Computed values

| compound | symmetry | case | functional | remark | ΔE_sub [eV] |
|---|---|---|---|---|---|
| Hf3Si3N8 | R3 | C substituting for N (next to 2 Si), 1 in 16 | MACE-MPA-0+D3(BJ) (machine-learned potential) | - | 2.60 |
| SiGe | P1 | As substituting for Ge (site 6 of 6), 1 in 24 | r²SCAN | - | 0.54 |
| rhombohedral Ga3AlO6 | R3, rhombohedral | Zn-on-Ga substitution (site 1 of 3), 1 out of 12 | r²SCAN+rVV10 | - | 3.25 |
| 2H-MoTe2 | - | As-on-Te substitution, 1 out of 16 | DFT-LDA | doubtful: it includes the strain energy of another functional's geometry | 0.70 |
| Mo2SSe2Te | P3m1 | P substituting for Te, 1 in 4 | optB86b-vdW | doubtful: it includes the strain energy of another functional's geometry | 0.12 |
| orthorhombic CdInAlO4 | Imma, orthorhombic | Cu-on-Cd substitution, 1 out of 4 | vdW-DF2 | doubtful: it includes the strain energy of another functional's geometry | 2.14 |
| tetragonal Pt2Si | I4/mmm, tetragonal | As-on-Si substitution, 1 out of 8 | PET-MAD-S 1.6 (machine-learned potential) | doubtful | 2.01 |
| CoNi2S4 | Fddd | Al substituting for Co, 1 in 4 | RPBE | doubtful: it includes the strain energy of another functional's geometry | -0.75 |
| orthorhombic W2MoReSe8 | Pmm2, orthorhombic | P-on-Se substitution (site 1 of 4), 1 out of 16 | r²SCAN+D3(BJ) | doubtful: the cells may differ in a second way, such as a distortion that only some of them made, so their differences needn't come from the stated change | 0.78 |
| hexagonal TaNbC2 | P-6m2, hexagonal | W-on-Ta substitution, 1 out of 8 | GGA-PBEsol | - | 1.15 |
| trigonal SnPtS4 | P3m1, trigonal | Ta-on-Sn substitution (site 1 of 2), 1 out of 6 | MACE-MPA-0+D3(BJ) (machine-learned potential) | - | -1.32 |
| orthorhombic MgZn7O8 | Amm2, orthorhombic | Ag-on-Zn substitution (site 3 of 4), 1 out of 14 | r²SCAN+D3(BJ)-ATM | doubtful: it includes the strain energy of another functional's geometry | 4.23 |
| Hg2STe | R3m | Sb substituting for Te, 1 in 7 | PET-OMAD-S (machine-learned potential) | - | 0.78 |
| WGeSi | Cmcm | Sn substituting for Si, 1 in 12 | vdW-DF-cx | doubtful: it includes the strain energy of another functional's geometry | 1.77 |
| Li3BN2 | I41/amd | Si substituting for N, 1 in 8 | MACE-MPA-0 (machine-learned potential) | - | 3.96 |
| monoclinic GaAl3PSb2As | Pm, monoclinic | Ge-on-Sb substitution (next to 4 Al), 1 out of 8 | DFT-LDA | doubtful: it includes the strain energy of another functional's geometry | 0.76 |
| Sb4S3Te3 | - | Pb substituting for Sb (site 2 of 2) in a sheet, 1 in 8 | SCAN | doubtful: it includes the strain energy of another functional's geometry | -0.18 |
| trigonal MgZn2Te3 | P3m1, trigonal | Se-on-Te substitution (next to 4 Zn), 1 out of 12 | GGA-PBE | doubtful: it includes the strain energy of another functional's geometry | -0.28 |
| trigonal Hf5S6Se4 | P3m1, trigonal | Zr-on-Hf substitution (site 4 of 5), 1 out of 15 | PBE+D3(BJ) | - | 0.03 |
| hexagonal Ti3Si3N8 | P-6, hexagonal | Al-on-Ti substitution, 1 out of 6 | MACE-MPA-0 (machine-learned potential) | - | 0.47 |
| rhombohedral In3GaAs4 | R3m, rhombohedral | Al-on-Ga substitution, 1 out of 4 | AM05 | doubtful: it includes the strain energy of another functional's geometry | -0.17 |
| trigonal Mo4S5Te3 | P3m1, trigonal | P-on-S substitution (site 1 of 5), 1 out of 20 | DFT-LDA | doubtful: it includes the strain energy of another functional's geometry | 1.49 |
| Zr2CS MAX phase | P63/mmc | N substituting for C, 1 in 8 | r²SCAN | - | -1.20 |
| tetragonal Sn2CGe | P-4m2, tetragonal | Sb-on-Ge substitution, 1 out of 8 | PET-OMat-S (machine-learned potential) | - | 0.47 |
| tetragonal ThCu2Si2 | I4/mmm, tetragonal | La-on-Th substitution, 1 out of 5 | r²SCAN | - | -0.18 |
| tetragonal Ge2SiN4 | I-42d, tetragonal | In-on-Ge substitution, 1 out of 8 | GGA-PBEsol | - | 2.16 |
| trigonal AgCuAl3 | P3m1, trigonal | Li-on-Ag substitution, 1 out of 6 | r²SCAN | doubtful | -0.06 |
| rhombohedral LiMg2Pt | R-3m, rhombohedral | Au-on-Li substitution, +2% biaxial strain in the (111) plane, 1/8 doping | LAK | doubtful: it includes the strain energy of another functional's geometry | -0.14 |
| Mo6C5 | C2/m | P substituting for C (site 2 of 3), 1 in 15 | r²SCAN+SOC | doubtful: it includes the strain energy of another functional's geometry | 0.79 |
| Cd4SeTe3 | R3m | Al substituting for Cd (site 3 of 4), 1 in 16 | PET-OMat-S (machine-learned potential) | - | 0.35 |
| trigonal In3Al3P5As | P3m1, trigonal | Sn-on-In substitution (site 3 of 3), 1 out of 12 | MACE-MPA-0 (machine-learned potential) | - | 0.46 |
| hcp Ir | P6_3/mmc, hexagonal | substitutional Pt atom, 1 out of 36 | PET-OMat-S (machine-learned potential) | - | 0.29 |